Formula; System; Method; Remark; ⁶⁷Zn Fermi contact coupling constant [MHz]; Principal value of A(⁶⁷Zn) with the smallest magnitude [MHz]; ⁶⁷Zn hyperfine coupling Ayy (intermediate-magnitude principal value) [MHz]; Principal value of A(⁶⁷Zn) with the largest magnitude [MHz]
amorphous InGaZnO4 with a low mass density of 4.75 g cm⁻³; "Zn atom (neighbours O at 1.93, 1.94 and 2.02 Å; H at 1.78 and 1.80 Å; nearest metal Zn at 2.83 Å; 1.78 Å from the defect) at an O vacancy holding two H (charge +1; as two H on metals; the missing O was bonded to 1 In and 3 Zn; nearest metals Zn at 1.8 Å, In at 2.0 Å, Zn at 2.1 Å, Zn at 3.0 Å and Zn at 3.1 Å)"; r2SCAN; "a learned potential made the glass; the structure isn't a minimum in HSE06; the isotropic part lacks core polarization; this form is never the stable one in HSE06"; -53.6; -36.9; -55.1; -68.7